{"formula": "orthorhombic Al₄CO₄", "sg": "Cmc2₁", "xc": "G₀W₀@r2SCAN, before the exciton", "calculated E_g (G0W0, no excitonic correction) [eV]": 6.27}
{"formula": "K2SeO4", "sg": "P21/c", "xc": "G₀W₀@r2SCAN, before the exciton", "calculated E_g (G0W0, no excitonic correction) [eV]": 4.73}
{"formula": "Tl2TiO3", "sg": "Pnma", "xc": "G₀W₀@r2SCAN, before the exciton", "calculated E_g (G0W0, no excitonic correction) [eV]": 3.34}
{"formula": "monoclinic Li₂SO₄", "sg": "P2₁/c", "xc": "G₀W₀@r2SCAN, before the exciton", "calculated E_g (G0W0, no excitonic correction) [eV]": 9.90}
{"formula": "LiBS3", "sg": "P21/c", "xc": "G₀W₀@r2SCAN, before the exciton", "calculated E_g (G0W0, no excitonic correction) [eV]": 3.77}
{"formula": "chalcopyrite ZnSiAs₂", "xc": "G₀W₀@r2SCAN, before the exciton", "calculated E_g (G0W0, no excitonic correction) [eV]": 1.93}
{"formula": "CaSeO4", "sg": "I41/a", "xc": "G₀W₀@r2SCAN, before the exciton", "calculated E_g (G0W0, no excitonic correction) [eV]": 7.31}
{"formula": "tetragonal MgAl₂GeN₄", "sg": "I4̄2m", "xc": "G₀W₀@r2SCAN, before the exciton", "calculated E_g (G0W0, no excitonic correction) [eV]": 5.37}
{"formula": "β-MgMoO₄", "xc": "G₀W₀@r2SCAN, before the exciton", "calculated E_g (G0W0, no excitonic correction) [eV]": 6.50}
{"formula": "arsenopyrite FeAsS", "xc": "G₀W₀@r2SCAN, before the exciton", "calculated E_g (G0W0, no excitonic correction) [eV]": 0.90}
{"formula": "cubic NaAg₃HfTe₄", "sg": "P4̄3m", "xc": "G₀W₀@r2SCAN, before the exciton", "calculated E_g (G0W0, no excitonic correction) [eV]": 2.68}
{"formula": "tetragonal AgGaTe₂", "sg": "I4̄2d", "xc": "G₀W₀@r2SCAN, before the exciton", "calculated E_g (G0W0, no excitonic correction) [eV]": 1.23}